Simulation summary

Formula & Symmetry & Functional & Mixing energy relative to Cu2HgSnS4 and Ag2HgSnS4 in the I-42m structure [meV atom⁻¹] \\
\hline
tetragonal CuAgHgSnS4 & I-4 & PBE0-1/3 & 1.690 \\